First-principles data

GGA-PBEsol predicts that Bi2 Cr3 [R-3m] has a density of states within about 0.2 eV of the Fermi energy of 0.668 states/eV per atom, a Hill-averaged shear modulus GH of 38.22 GPa, an aggregate Young's modulus Y (VRH) of 99.52 GPa, a C11 of 116.0 GPa, a C12 of 59.37 GPa and a C13 of 61.40 GPa.
GGA-PBEsol gives ordered Ga0.75Al0.25P0.75Sb0.25 [R3m] a reciprocal of the direction-averaged inverse hole effective mass of 0.178 m_e, a Hill-averaged shear modulus GH of 43.71 GPa, an aggregate Young's modulus Y (VRH) of 109.6 GPa, a C11 of 140.6 GPa, a C12 of 46.50 GPa and a C13 of 36.67 GPa.
r2SCANh gives ordered PbSnS1.5Te0.5 [Amm2] a computed electronic band gap of 0.83 eV.
PET-OMAD-S (machine-learned potential) gives Se1 Sr3 Te2 [P-3m1] a Hill-averaged shear modulus GH of 22.72 GPa, an aggregate Young's modulus Y (VRH) of 56.61 GPa, a C11 of 66.11 GPa, a C12 of 19.87 GPa, a C13 of 26.23 GPa and a C33 of 57.19 GPa.
r²SCAN gives ordered Mg0.2Cd0.8S0.4Se0.6 [R3m] ([0001] axis strained by -4.5%, remaining dimensions unchanged) an average nearest-neighbor distance of 2.535 Å, a shortest center-to-vertex distance in the Mg coordination polyhedron of 2.500 Å and a maximum first-shell Mg–neighbour separation r_max of 2.520 Å.
r2SCAN+rVV10 gives ordered TaMoS3.5Se0.5 [P3m1] an atomic volume of 18.9 A^3/atom.
r²SCAN gives Pb5SnS4Se2 [P-3m1] (+1.2% biaxial strain in the (11-20) plane) a lowest zone-center optical phonon frequency (negative if imaginary) of -66.21 cm^-1.
HSE predicts that In1 Se4 Ta1 [P2/c] (uniaxial strain ∥ [100]: +1%) (remark: doubtful) has a computed lowest direct bandgap of 0.600 eV.
GGA-PBEsol gives Al1 Nb2 Sb3 [P-4m2] a computed electronic band gap of 0.00 eV.
GGA-PBEsol predicts that C1 N4 Ta3 Ti2 [P-6m2] (lattice fixed to that of Ta3V2CN4) has a net magnetization of 0.02 μB/atom.
PET-OMat-S (machine-learned potential) gives Al1 Co1 Li1 V1 [F-43m] ((001) biaxial strain, ε = +1.2%) a strain energy of 2.617 meV atom⁻¹ and a mean biaxial stress (tension positive) of 2.872 GPa.
r2SCAN+rVV10 predicts that Hf3 In1 Ti2 [Cmmm] has a computed electronic band gap of 0.00 eV.